Calculated properties

TiN(111), with a full layer of O in the places of the next N, and H on one O in three, N atom (bonded to 2 H, and to Ti of the surface) of intact adsorbed NH2, coverage 1.08 per nm² by r2SCAN ΔSCF on r2SCAN+rVV10 geometries (remark: its lab check passed, but had no case like this; an idealized termination; at best metastable, as a reacted form is lower; a bond of the surface opens) -> initial-state N 1s chemical shift referenced to the substrate signal 0.05 eV